DFT results

formula; space group; case; method; remark; result
SnS2; P21/c; -; DFT (PBEsol); -; directionally averaged hole effective mass (harmonic mean) 0.606 mₑ
Ag3NbSeTe3; Ima2; Cm configuration, 42% heteroatomic pairs; DFT (LDA); -; directionally averaged hole effective mass (harmonic mean) 0.527 mₑ
Ga3O14Si2TaZn3; P321; -; AK13; doubtful; directionally averaged hole effective mass (harmonic mean) 8.580 mₑ
C12H8AgN5O3; C2; -; r2SCAN+rVV10; -; directionally averaged hole effective mass (harmonic mean) 3.870 mₑ
ordered Mg0.25Cd0.25Hg0.5Se; Pmm2; -; DFT (r2SCAN); -; "directionally averaged hole effective mass (harmonic mean) 0.191 mₑ; G_VRH 15.00 GPa; Young's modulus (Voigt–Reuss–Hill average) 40.94 GPa; ν_VRH 0.364; isotropic aggregate V_P 3.366 km s⁻¹"
AlBi3Mo4N12; C2; -; DFT (r2SCAN); -; directionally averaged hole effective mass (harmonic mean) 1.003 mₑ
LiNbO3-type magnesium titanate; R3c; +2.25% axial strain in the [1-100] direction; DFT (PBEsol); -; "directionally averaged hole effective mass (harmonic mean) 1.971 mₑ; E(ε) − E(0) 3.693 meV per atom; tension-positive uniaxial stress 5.105 GPa"
Ge4In3O14Y; R-3m; -; DFT (PBEsol); -; directionally averaged hole effective mass (harmonic mean) 1.422 mₑ